crystal	space group	functional	remark	formation energy referenced to the Cmmm phases of CoNi4Al5 and CoNi4Si5 [meV atom⁻¹]
CoNi4Al3Si2	Amm2	LDA	doubtful: it includes the strain energy of another functional's geometry	-51.20